* amorphous phase of InGaZnO₄ (270 K/ps quench), In atom (neighbours O at 2.16, 2.17, 2.18, 2.18 and 2.24 Å; nearest metal Ga at 2.87 Å; 2.14 Å from the defect) at an O vacancy (charge +1; the missing O was bonded to 3 In and 1 Ga; nearest metals In at 1.5 Å, In at 2.1 Å, In at 2.4 Å, Ga at 2.8 Å and In at 3.6 Å): r2SCAN (remark: not checked against measurements; a learned potential made the glass; this method's Ga and In couplings were 30 to 70% too small in two measured radicals; the isotropic part lacks core polarization; this form is never the stable one in HSE06) a_iso(¹¹⁵In) 1982 MHz, smallest-magnitude eigenvalue of the In-115 hyperfine matrix 1915 MHz, ¹¹⁵In hyperfine coupling tensor principal component (intermediate in magnitude) 1922 MHz, ¹¹⁵In HFCC (largest-magnitude principal component) 2109 MHz